formula	symmetry	system	theory	remark	result
La5 Pb3 Se1	P63/mcm, hexagonal	-	r2SCAN meta-GGA	-	density 7.83 g/cm³; E_compound − E_competing phases -14 meV atom⁻¹; energy of cohesion 4.58 eV atom⁻¹; D(EF) 0.47 per eV per atom
O4 Zn2 Zr1	P4322, tetragonal	-	r2SCAN meta-GGA	-	lattice thermal conductivity κa at 300 K from r2SCAN BTE calculations 3.40 W/m-K; κph(300 K) parallel to b from the Peierls–Boltzmann equation at the r²SCAN level 3.40 W/m-K; c-axis κ_lat at 300 K from first-principles Boltzmann transport (r²SCAN) 3.91 W/m-K; phonon MFP at 50% of cumulative κL at 300 K from the Boltzmann transport equation with r2SCAN 68.1 nm; isotopically pure average lattice thermal conductivity at 300 K (r2SCAN, BTE) 3.59 W/m-K; four-phonon scattering fraction for heat-carrying modes at 300 K from the Boltzmann transport equation with r2SCAN 15.2 %
Fe2 O7 P2	P21/c, monoclinic	-	r²SCAN+U	-	site magnetic moment (max.) 3.44 μB; saturation magnetic polarisation Js 0.00 T; FM stabilisation energy against the most favourable competing order -2 meV per magnetic atom
monoclinic ScOF	P21/c, monoclinic	wavelength: 193, thickness: 2000, diameter: 50, bias: 3, gap: HSE06, bands: semilocal, shift: -0.4	a photodiode's simulation (drift-diffusion from r²SCAN and HSE06, with an input set by hand)	with an input set by hand	bandwidth (BW) as a photodiode 1.08 GHz; quantum efficiency at a wavelength of 193 nm 100 %; bandwidth-efficiency product 1.08 GHz; saturation current density J_sat 109.0 A/cm²
Hf1 Sn1 Y1	P4/nmm, tetragonal	-	r2SCAN meta-GGA	-	enthalpy of formation -0.63 eV atom⁻¹
O2 Te4 V3	C2/m, monoclinic	(201) facet	r2SCAN meta-GGA	-	γ_surf 0.83 J/m2
N5 Sc8	R-3m, rhombohedral	spin-orbit: if heavy	anisotropic Eliashberg theory in r²SCAN	-	anisotropic Eliashberg Tc with the r2SCAN functional (incl. SOC correction, if any) 0.0 K
Hf3GeO8	I-42m	-	r2SCAN meta-GGA	-	density 9.43 g/cm³; E_compound − E_competing phases 12 meV atom⁻¹; energy of cohesion 7.11 eV atom⁻¹